We ran r²SCAN on Ba₂SrAu in Pmmn and found that its volume is 48 Å³/atom.
We ran SCAN0 on MgCdZnSe3 in P63mc (at 1.5 GPa) and found that its onset of strong absorption (10 per μm) is 4.354 eV, its reflectance at 589 nm is 15.19 %, its refractive index at 589 nm is 2.277, its extinction coefficient at 589 nm is 0.000, its refractive index at 193 nm is 2.864 and its extinction coefficient at 193 nm is 1.264.
When Ti₄CoNi₃ in P1̄ (P1̄ configuration, 38% heteroatomic pairs) is calculated with HSE06 (remark: doubtful: it includes the strain energy of another functional's geometry), the formation energy is -0.3 eV/atom.
We ran HSE06 on RuIr2Si2 in P-3m1 and found that its elastic constant C33 is 317.9 GPa, its elastic constant C44 is 156.6 GPa, its Poisson's ratio (Hill average) is 0.309, its longitudinal speed of sound in a polycrystal is 5.666 km/s, its transverse speed of sound in a polycrystal is 2.979 km/s and its elastic Debye temperature is 413.3 K.